Q: What does rev-vdW-DF2 give for the band of the symmetric C-H stretch of CH3 bonded to C (one mode per cell) at the reacting site before the step O-Ru(EtCp)* + N2H4 → O-Ru(NHNH2)* + EtCpH (earlier: Ru(EtCp)(dmpd) binds at O-H and loses dmpd as Hdmpd; dmpd = 2,4-dimethylpentadienyl) on α-cristobalite SiO2(101) with 4.9 single silanols per nm² (1.6 nm² cell) (remark: not checked against measurements)?
A: The infrared intensity (per cell, field normal to the surface) is 0.9 km/mol.

Task: estimate the DFT (r2SCAN) result for Si$_{Al}$–Hf$_{Al}$ in theta-Al$_2$O$_3$ (lowest-energy configuration for each charge state) (remark: the supercell may bias an open shell's anisotropy; not checked against measurements).
Answer: slope of the formation energy with tensile biaxial strain in the (001) plane (charge -1, Fermi level at the valence band top) -132 meV/% and slope of the formation energy with tensile strain under uniaxial stress along [100] (charge -1, Fermi level at the valence band top) 20 meV/%

Q: What does optB88-vdW//rev-vdW-DF2 give for HCOOH* → COOH* + H* on Mo(110) precovered with 1.8 CH$_2$CHCHCH$_2$/nm² (slab area 1.12 × 10⁻¹⁴ cm² per cell) (remark: the same calculation in rev-vdW-DF2 missed its lab check on clean surfaces' barriers; the layer has a lower arrangement that the search missed; the barrier may be too high, as the path starts above the reactants' lowest state)?
A: The activation barrier from the adsorbed reactant is 0.43 eV, the reverse activation barrier from the separately adsorbed products is 1.01 eV and the energy of the transition state less that on the clean surface, both relative to the gas is -0.03 eV.

Q: What does harmonic transition-state theory on r²SCAN+rVV10//rev-vdW-DF2 give for the reaction CH3OH* → CH3* + OH* on Rh(211) precovered with 9.4 CO per nm² (1.07 nm² cell) (remark: the same calculation in rev-vdW-DF2 missed its lab check on clean surfaces' barriers; the layer rearranges into a higher form than its reference, and a lower one may exist; the slab's lower magnetic state isn't used)?
A: The log10 of the backward rate constant in s⁻¹ (300 °C, per site at unit coverages) is -2.4.

Q: What does r²SCAN+rVV10 with HSE06 band edges give for a Ni$_{i}$ center in CdI2-type HfS$_2$ (remark: a lower state may be missing)?
A: The zero phonon line (hole capture at charge +1) is 1.07 eV and the relaxation energy (hole capture at charge +1) is 1.12 eV.

Task: estimate the rev-vdW-DF2 result for CH$_3$CH$_2$OH(ads) on Ru(0001) (1.9 CH3C5H4/nm² preadsorbed) (slab area 1.59 × 10⁻¹⁴ cm² per cell) (remark: this method missed its lab check on clean surfaces).
Answer: adsorption energy (negative if bound) -0.74 eV

Task: estimate the LAK on r²SCAN geometries result for an O atom (bonded to 3 In and 1 Ga at 1.95 to 2.22 Å) in amorphous In-Ga oxide (In:Ga = 2:1) (defect-free, quenched sample 7) (remark: such values missed their lab check; a learned potential made the glass).
Answer: quadrupole coupling C_Q of ¹⁷O -1.81 MHz

Q: What does HSE06//r²SCAN+rVV10 give for the removal of one surface atom as AsF3(g) on initially clean GaAs(110) after adsorption of 5.9 F atoms per nm² (periodic surface cell, 1.35 nm² in area) (remark: not checked against measurements; a rebuilt layer, which a real surface needn't reach; an upper bound)?
A: The removal energy (at the easiest site found, with any ligands taken from the surface) is 3.93 eV.

Q: What does hybrid DFT (HSE06) give for S$_{O}$–N$_{O}$ in monoclinic Ga$_2$O$_3$ (charge 0, spin 1/2, on the O site with 3 Ga at a mean 1.91 Å and the O site with 3 Ga at a mean 1.87 Å, about C1 symmetry, nucleus: N with 3 Ga at 1.86 to 1.94 Å, part of the defect and with the most spin) (remark: this charge is never the stable one)?
A: The isotropic ¹⁴N hyperfine coupling a is 33.3 MHz, the axial ¹⁴N hyperfine coupling b (A∥ = a + 2b) is 40.9 MHz, the quadrupole coupling eQVzz/h of ¹⁴N is 4.13 MHz, the field-gradient asymmetry η is 0.09, the net spin on the atom (in its Voronoi cell) is 0.870 electrons and the net s spin on the atom (in its PAW sphere) is 0.023 electrons.

Q: What does PBE0-D3(BJ) on r²SCAN+rVV10 geometries give for the reaction Si-O + H2S → Si-SH + H-O of one molecule with one Si-O bond in SiO$_2$ (amorphous, Si:OH = 6:1, model formula Si$_{36}$O$_{75}$H$_6$) (for one 1.61 Å Si–O bond selected for low product energy, attacked Si coordinated by 4 O, leaving O by 2 Si, Si–O–Si angle 141°) (remark: not checked against measurements; the glass is a bond-switching model)?
A: The energy of the molecule beside the bond before it reacts (relative to the free gas and the empty glass) is -0.32 eV.

Q: What does HISS + one-dimensional multiphonon theory with HSE06 coupling give for Sn on Zr's site in monoclinic ZrO2 in P21/c (net spin 1 μB at charge -1 and 0 μB at charge -2) (remark: one charge is never the lowest (negative U); from an extrapolated curve; such values missed their lab check badly, and real capture can be far faster)?
A: The direct multiphonon capture cross-section at 300 K (electron capture at charge -1) is 5.3e-16 cm².

Task: estimate the r²SCAN ΔSCF result for an O atom (neighbours Ga at 1.88 Å (which has 4 O), Zn at 2.07 Å (4 O), In at 2.10 Å (4 O), Zn at 2.49 Å (5 O); 2.48 Å from the defect) at an O vacancy (charge +2; the missing O was bonded to 1 In, 1 Ga and 2 Zn; nearest metals In at 2.2 Å, Zn at 2.3 Å, Ga at 2.5 Å, Zn at 2.6 Å and In at 3.6 Å) in amorphous In-Ga-Zn oxide (In:Ga:Zn = 3:2:1) (remark: not checked against measurements; a learned potential made the glass; includes a lasting rearrangement of the glass; without the cell's charged background, about 0.2 eV higher per unit of positive charge).
Answer: core-level O 1s binding-energy shift (relative to its element's mean in the defect-free film) 1.08 eV

Task: estimate the TASK result for a V_As defect in the vicinity of the interface between HfO$_2$ and the Ga-terminated (001) surface of GaAs (d = 1.8 Å from interface 1 on the GaAs side, upper GaAs (001) face with cation termination contacting HfO$_2$, 4×Ga coordination) (remark: one site in one model; shallow levels aren't counted; the defect moves or rebonds away from this site).
Answer: stable charge with the Fermi level at the VBM of GaAs 1 e and stable charge with the Fermi level at the CBM of GaAs -3 e

Q: What does LAK on r²SCAN geometries give for an O atom (bonded to 2 In and 2 Zn; 2.30 Å from the defect) at an O vacancy holding two H (charge +2; as one H on metal and a hydroxyl; the missing O was bonded to 2 In and 2 Zn; nearest metals Zn at 1.9 Å, In at 2.4 Å, Zn at 2.7 Å, In at 2.7 Å and Zn at 3.1 Å) in amorphous indium-zinc oxide (1:2 In:Zn) (remark: such values missed their lab check; a learned potential made the glass)?
A: The quadrupole coupling C_Q of ¹⁷O is -1.47 MHz.

Task: estimate the CCSD(T)//ωB97X-D3(BJ) result for gaseous MnH(CO)4 (name: tetracarbonylhydridomanganese) (remark: not checked against measurements).
Answer: vertical ionization energy 8.85 eV, vertical electron affinity 1.96 eV, adiabatic electron affinity 2.34 eV and anion vertical detachment energy 2.58 eV

Task: estimate the DFT (r2SCAN) result for a near-interface V_Si at the polar faces of 4H-SiC under nitrided SiO$_2$ (Si-face 4H-SiC(0001)/nitrided SiO$_2$ interface 1, 3.2 Å on the 4H-SiC side) (remark: one site in one model; a metastable level in HSE06; the same calculation in HSE06 missed its lab check).
Answer: transition level above valence band of 4H-SiC (-1/-2) 1.71 eV

Q: What does LAK on r²SCAN geometries give for an O atom (bonded to 1 In, 1 Ga and 2 Zn; 2.54 Å from the defect) at an O vacancy (charge +2; the missing O was bonded to 1 In, 1 Ga and 2 Zn; nearest metals Zn at 1.9 Å, Ga at 2.2 Å, In at 2.6 Å, Zn at 2.7 Å and Zn at 3.0 Å) in amorphous InGaZnO$_4$ with a low mass density of 4.75 g cm⁻³ (remark: such values missed their lab check; a learned potential made the glass; includes a lasting rearrangement of the glass; the sign means little, as η is near 1)?
A: The quadrupole coupling C_Q of ¹⁷O is 1.02 MHz.

Task: estimate the HSE06 on r²SCAN geometries result for an O atom (bonded to 1 In and 2 Ga; 2.78 Å from the defect) at an O vacancy (charge +2; the missing O was bonded to 3 Ga; nearest metals Ga at 1.7 Å, Ga at 2.1 Å, Ga at 2.2 Å, Ga at 2.5 Å and Ga at 3.3 Å) in amorphous In-Ga oxide (In:Ga = 1:5) (remark: such values missed their lab check; a learned potential made the glass).
Answer: quadrupole coupling C_Q of ¹⁷O 5.48 MHz

Task: estimate the LDA on r²SCAN+rVV10 geometries result for a freestanding (110)-oriented tetragonal Hf$_{0.5}$Zr$_{0.5}$O$_2$ (P42/nmc) thin film with a thickness of 8 cation layers (indexed with a = 3.6 Å, b = 3.6 Å, c = 5.2 Å, Hf and Zr on alternating planes, each surface with 2 × (2 F in place of one O) per 26 Å²) (remark: not checked against measurements; the bare film is only metastable; it may have no barrier to the lower form; only metastable).
Answer: energy change from the bare film (per O replaced by 2 F, taking up HF and giving off H2O, negative if favorable) -2.888 eV

Task: estimate the RPBE-D3//r²SCAN+rVV10 result for SiMe3(NMe2) adsorbed on fluorinated rutile SnO2(110), with 4.7 terminal F and 4.7 bridging F per nm² (coverage 0.78 per nm², intact) (remark: not checked against measurements; the gap nearly closes, so it's sensitive to the cell and method; depends on the slab's thickness; at best metastable, as a reacted form is lower in r2SCAN+rVV10).
Answer: adsorption energy (negative if bound) -1.44 eV

Q: What does optB88-vdW on rev-vdW-DF2 geometries give for an ordered monolayer of the carboxylic acid C12H22O2 (R-COOH → RCOO* + ½ H2, R = undec-10-enyl) on bare (111)-oriented silver surface (coverage 4.63 molecules nm⁻², 1 per surface cell) (remark: not checked against measurements; noisy by about 0.05 eV)?
A: The work function of the uncoated surface is 4.80 eV.

Task: estimate the DD-RSH-CAM result for an Ag$_{Zn}$ center in cubic SZn (remark: a charge may not be stable; a lower state may be missing; this method missed its lab check on levels).
Answer: zero phonon line (electron capture at charge 0) 3.12 eV, relaxation energy (electron capture at charge 0) 0.28 eV, mean phonon energy (electron capture at charge 0) 33 meV, lower bound on the Huang Rhys factor (electron capture at charge 0) 8.4, classical barrier to nonradiative capture (electron capture at charge 0) 7.33 eV and emission peak if radiative (electron capture at charge 0) 2.84 eV

Task: estimate the RPBE result for Au in place of Cu at a Σ5 symmetric tilt grain boundary in FCC Cu (boundary plane (310), tilt axis [001]) (0.20 nm² of GB area per Au atom, stretched perpendicular to the GB plane at 0 K, in-plane lattice parameters fixed, bicrystal of 40 sites, 3.6 Å minimum width, GBs 12 Å apart, strain measured from the undoped bicrystal length, tension taken as positive) (remark: not fully relaxed).
Answer: normal stress (at 18% strain) 7.6 GPa

Task: estimate the ωB97M-V//r²SCAN+rVV10 result for SiMe3Cl adsorbed on bare tetragonal SrTiO3(001), SrO-ended (adsorbed as the whole molecule, 0.83 per square nanometre) (remark: not checked against measurements; the real surface's reconstruction is left out; at best metastable, as a reacted form is lower in r2SCAN+rVV10).
Answer: adsorption energy (negative if bound) -0.65 eV

Task: estimate the r²SCAN+rVV10 on rescaled r²SCAN geometries result for interstitial P in Al in Fm-3m (most stable site, P next to 6 Al, host Al displaced off the lattice sites, P taken from PH3 with release of H2) (remark: not checked against measurements).
Answer: solution energy (without zero-point energy) 2.49 eV and solution energy (with zero-point energy from r2SCAN) 2.30 eV

Task: estimate the HSE06 on r²SCAN geometries result for a Zn atom (bonded to 5 O; 3.30 Å from the defect) at an O vacancy (charge 0; the missing O was bonded to 3 Ga; nearest metals Ga at 1.2 Å, Ga at 1.7 Å, Ga at 2.6 Å, Ga at 3.1 Å and Ga at 3.1 Å) in amorphous gallium-zinc oxide (5:1 Ga:Zn) (remark: such values missed their lab check; a learned potential made the glass; includes a lasting rearrangement of the glass; the sign means little, as η is near 1).
Answer: quadrupole coupling C_Q of ⁶⁷Zn 12.3 MHz

Task: estimate the PW6B95-D3(BJ)//ωB97X-D3(BJ) result for the gas-phase abstraction MoCp2Cl2 + H → MoCp2Cl + HCl (remark: the same calculation in ωB97M-V missed its lab check on transition metals' reaction enthalpies).
Answer: reaction enthalpy at 298 K -140.6 kJ/mol

Q: What does LAK on r²SCAN geometries give for AlP (F-43m) with C on 3.12% of the Al sites (7.6×10²⁰ cm⁻³) (periodic array of neutral dopants, at the undoped r2SCAN lattice, no spin-orbit coupling) (remark: not checked against measurements)?
A: The share of the conduction band edge on C is 3.5 % and the spin splitting of the conduction band edge (minority minus majority) is 0.040 eV.

Task: estimate the rev-vdW-DF2 result for the band of the twist of BH2 bonded to Ge and Si (mixed with the Ge-B stretch of BH2 bonded to Ge and Si; one mode per cell) at the reacting site after the step BH3(g) + H* → BH2* + H2(g) (at a surface Ge atom next to Si) on H/Si(001)-(2×1) (computational cell 2.4 nm² in area) (remark: not checked against measurements; the product may have lower forms).
Answer: infrared intensity (per cell, field normal to the surface) 0.0 km/mol

Task: estimate the DFT (r2SCAN) result for P-site-doped InP (F-43m) with 3.1×10²⁰ Sn atoms per cm³ (1.56% of that sublattice) (charge-neutral periodic doping, cell fixed to the undoped r2SCAN+rVV10 lattice, dopant site symmetry -43m) (remark: not checked against measurements).
Answer: mean nearest-neighbor distance of Sn 2.713 Å, displacement of Sn from the lattice site 0.00 Å, magnetic moment per dopant 0.61 μB and mean nearest-neighbor distance of the replaced atom in the undoped host 2.549 Å

Task: estimate the optB86b-vdW result for a H-phase MoTe$_2$ monolayer supported on a polar CuBiP$_2$S$_6$ monolayer (√3×√3 on 1×1 cells, rotated by 30°, the polar layer strained to fit, the polar layer's dipole away from H-MoTe2, which lies on its side without the Cu) (remark: not checked against measurements).
Answer: electrostatic potential step (vacuum above minus below) -0.231 V

Q: What does HISS give for Nb on Hf's site next to Si on Hf's site in monoclinic HfO2 in P21/c (net spin 1 μB at charge 0 and 2 μB at charge -1, in a metastable form at charge -1) (remark: such values missed their lab check)?
A: The vertical photoionization energy (electron release from charge -1) is 2.02 eV.